Computed values

When an O atom (in a molecule with no bond to the surface; bonded to C and Si; accepting an H bond from O; one of 3 alike) of intact adsorbed SiMe(OMe)3 on hydroxylated α-cristobalite SiO₂(101) (single silanols, 4.9 OH/nm²) (coverage 0.61 per nm²) is calculated with r2SCAN on r2SCAN+rVV10 geometries, the initial-state Bader charge of O (no core hole) is -1.39 e, the QTAIM charge of O in the presence of the core hole, including the hole's charge is -0.79 e, the number of electrons gained by the adsorbate on core-hole formation from Bader analysis, which overestimates the charge transfer is 0.08 and the spread of initial-state O 1s binding-energy shifts over like sites (maximum minus minimum) is 0.22 eV. When an Y–vacancy defect pair (Y_{Al}–Va_{O}) in α-alumina (charge -1, spin 1/2, about C1 symmetry, nucleus: Al with 5 O at 1.88 to 2.07 Å, 2.87 Å from the atom with the most spin) is calculated with r2SCAN on HSE06 geometries (remark: the isotropic part lacks core polarization), the isotropic component of the aluminum-27 hyperfine interaction is 418 MHz and the axial part b of the aluminum-27 hyperfine interaction (A∥ = A_iso + 2b) is 15.8 MHz. We ran DD-PBE0 on HSE06 geometries on K on Ga's site in wurtzite GaN [P63mc] (charge -1, spin 1/2, about Cs symmetry, nucleus: Ga with 4 N at 1.93 to 1.96 Å, 1.96 Å from the atom with the most spin) and found that its ⁶⁹Ga quadrupole coupling constant is 20.5 MHz and its net spin within the atom's Voronoi cell is -0.003 electrons. When Cu_i at the Ga core of the Lomer edge dislocation in gallium phosphide (GaP) [F4̄3m] (Burgers vector 1/2⟨110⟩, line along ⟨110⟩, glide plane (001), core structure: 5/7 ring, one defect per 15.4 Å of line) is calculated with r2SCAN (remark: the crystal between the cell's cores is strongly sheared), the nearest-neighbor distance of Cu in bulk, q = +1 is 2.39 angstrom and the Löwdin atomic charge on Cu in the bulk (q = +1) is 0.88 e. We ran ωB97X-D3(BJ) on the reactant complex of the gas-phase insertion SnCl2 + SiF2 → Sn(SiClF2)Cl (singlet) and found that its distance between the Sn and Cl atoms whose bond is broken in the reaction is 2.52 angstrom, its Mayer bond index of the Sn-Cl bond that the reaction cleaves is 0.60, its tin–silicon distance for the bond that the reaction forms is 3.31 angstrom, its bond order (Mayer) of the Sn–Si bond formed on going from reactants to products is 0.04, its silicon–chlorine distance for the bond that the reaction forms is 2.46 angstrom and its bond order (Mayer) of the Si–Cl bond formed on going from reactants to products is 0.54. When a single W adatom on Cu(111) with Mg in a quarter of its top layer is calculated with transition-state theory on RPBE with r2SCAN+rVV10's prefactor (remark: not checked against measurements; functionals disagree on its spin; the added element's arrangement is assumed; the prefactor is assumed, and may be tenfold off), the rate constant kex(25 °C) per path for exchange with a surface atom is 4800 s⁻¹, the rate constant kex(100 °C) per path for exchange with a surface atom is 270000 s⁻¹, the rate constant kex(250 °C) per path for exchange with a surface atom is 2.7e+07 s⁻¹ and the rate constant kex(400 °C) per path for exchange with a surface atom is 3.4e+08 s⁻¹. We ran r2SCAN with semicore states on an O atom (bonded to 1 In and 2 Ga at 1.85 to 2.20 Å) in amorphous oxide with a metal composition of In:Ga:Zn = 1:4:1 (defect-free, quenched sample 3) (remark: such values missed their lab check; a learned potential made the glass) and found that its ¹⁷O quadrupolar coupling constant C_Q is 5.56 MHz. When SiH₃Cl adsorbed on a MnP-type RhSi(011) slab (axes b < a < c), Si-terminated and precovered with 8.8 Cl per nm² (1.58 nm² cell) is calculated with rev-vdW-DF2 (remark: this method missed its lab check on clean surfaces; an adsorbed state may be short-lived; it binds differently on the clean surface), the change in adsorption energy relative to the clean surface (positive = weaker binding) is 0.34 eV. When a Ga–O defect pair (Ga_{As}–O_{As}) in gallium arsenide (GaAs) (charge -1, Cs symmetry, local vibrational mode: the 2nd highest of 2 found about its light atoms) is calculated with r2SCAN, the change in harmonic vibrational frequency upon ¹⁸O labeling of the ¹⁶O atom of the defect is -20.0 cm^-1. We ran ωB97M-V/SMD//B3LYP-D4 on the aqueous-phase Si-Si bond-breaking reaction of HF with Si(OH)₃-Si(SiH₃)(GeH₃)₂ (a model compound for SiGe) (3 further explicit waters, etchant at 1 mol/L, associative path) (remark: this method missed its lab check) and found that its Gibbs energy change ΔG for forming the prereaction complex from the separated reactants at 25 °C is 14.7 kJ mol⁻¹, its ΔG‡(TS1) vs. separated reactants (Si–F formation + H transfer, 25 °C) is 52.0 kJ mol⁻¹, its G(first intermediate, adduct) − G(separated reactants) at 25 °C is 39.4 kJ mol⁻¹, its free energy of the second transition state (Si–Si bond breaking) with respect to the isolated reactants at 25 °C is 54.5 kJ mol⁻¹, its relative free energy of the bond-cleaved second intermediate bearing a new group on its center (25 °C, sum of isolated reactants set to zero) is 36.5 kJ mol⁻¹ and its free energy of the product complex with respect to the isolated reactants at 25 °C is -100.4 kJ mol⁻¹. When the reaction Ti(N(CH3)2)3(Cp)* → Ti(N(CH3)2)3* + (Cp)* on Si/Ti-terminated C54-TiSi2(131) (axes a < b < c) is calculated with harmonic transition-state theory on RPBE//rev-vdW-DF2, the log₁₀(k_−1/s⁻¹), reverse step, per site with θ = 1 for each reacting adsorbate, T = 300 °C is -10.7 and the log10 of the reactive uptake coefficient per gas-surface collision at T = 300 °C is -11.7. When a shorted capacitor of polar (Pca21) HfO2 (001) between Ti-ended TiN(111) electrodes (8 cation planes thick, rock-salt TiN strained to fit the film, abrupt single-domain model, polarization counted from cubic fluorite, with 1 O removed for each outermost cation at its top interface, polarized toward the top interface) is calculated with RPBE on r2SCAN+rVV10 geometries (remark: not checked against measurements), the electric field in the film perpendicular to the interfaces (positive in the polarisation direction) is -3.7 MV/cm. We ran transition-state theory on RPBE on a single Pd adatom at an A step (with a square microfacet) of Zn(0001) (remark: the same calculation in r2SCAN+rVV10 missed its lab check on barriers; the adatom is metastable, as it's lower once it enters or rearranges the surface; the prefactor is assumed, and may be tenfold off) and found that its periphery-diffusion hopping rate per path along the foot of the step at 25 °C is 7.4e+09 s⁻¹, its periphery-diffusion hopping rate per path along the foot of the step at 100 °C is 3.6e+10 s⁻¹ and its periphery-diffusion hopping rate per path along the foot of the step at 250 °C is 2.3e+11 s⁻¹. We ran LAK on r2SCAN geometries on a Zn atom (bonded to 4 O at 1.95 to 2.11 Å) in amorphous In-Ga-Zn oxide (In:Ga:Zn = 1:2:1) (defect-free, quenched sample 6) (remark: such values missed their lab check; a learned potential made the glass) and found that its C_Q(⁶⁷Zn) is 26.2 MHz. We ran HSE06 on a Pt–S defect pair (Pt_{Si}–S_{Si}) in silicon (Si) (net spin 1 μB at charge +1 and 2 μB at charge 0) (remark: the spin is unsure; such values missed their lab check) and found that its Franck–Condon relaxation energy in charge state +1 after a vertical transition from charge state 0 is 0.12 eV, its Huang–Rhys factor S for relaxation in charge state +1 from the geometry of charge state 0 is 5.7, its accepting-mode phonon energy ħΩ for charge state +1, along the +1/0 configuration coordinate is 22 meV, its Franck–Condon relaxation energy in charge state 0 after a vertical transition from charge state +1 is 0.12 eV, its Huang–Rhys factor S for relaxation in charge state 0 from the geometry of charge state +1 is 5.6 and its accepting-mode phonon energy ħΩ for charge state 0, along the +1/0 configuration coordinate is 21 meV. We ran LAK on r2SCAN geometries on an O atom (bonded to 1 Ga and 3 Zn; 3.63 Å from the defect) at interstitial H (charge -1; as a hydroxyl; nearest metals Ga at 2.4 Å, Zn at 2.5 Å, Zn at 2.5 Å, Zn at 2.7 Å and Zn at 2.7 Å) in amorphous gallium zinc oxide with an atomic Ga:Zn ratio of 1:2 (remark: such values missed their lab check; a learned potential made the glass; metals trap two of the electrons, and in HSE06 such forms are almost never as stable as charge +1; includes a lasting rearrangement of the glass) and found that its ¹⁷O quadrupolar coupling constant C_Q is 3.17 MHz.